ordered In₂S₂.₅Se₀.₅ (C2, monoclinic), (010) biaxial strain, ε = +1.6% | DFT (PBE) | volume 23.8 Å³/atom
InGa₂AlSb₄ (Cm, monoclinic) | PET-OMat-S (machine-learned potential) | lowest optical phonon at the zone centre (negative if imaginary) 33.37 cm⁻¹
monoclinic tricobalt tetraselenide | DFT (r2SCAN) | density of states within about 0.2 eV of the Fermi level 0.487 states/eV per atom | spin polarisation near the Fermi level -8.97 % | largest spin moment on one atom 1.200 μB
BaAlS₂F (P4/mmm, tetragonal) | PET-MAD-S 1.6 (machine-learned potential) | shear modulus (Hill average) 56.24 GPa | Young's modulus (Hill average) 137.5 GPa | elastic constant C11 145.3 GPa | elastic constant C12 52.56 GPa | elastic constant C13 53.50 GPa | elastic constant C33 132.7 GPa
Mn₃CuAu₂Sn₂ (Amm2, orthorhombic), [100] axis strained by +2%, remaining dimensions unchanged | DFT (PBE) | magnetic moment 1.32 μB/atom
SrBiNO₂ (I4/mcm, tetragonal), under 7.5 GPa | DFT (PBE) (remark: doubtful) | density of states within about 0.2 eV of the Fermi level 0.305 states/eV per atom
LiInHf₂O₆ (R3, rhombohedral) | SevenNet-0 (machine-learned potential) | bulk modulus 107 GPa
IrAl₂ (P4/mmm, tetragonal), [110] axis strained by +1.5%, remaining dimensions unchanged | MACE-MPA-0 (machine-learned potential) | energy relative to the unstrained cell 2.615 meV/atom | uniaxial stress, positive in tension 3.225 GPa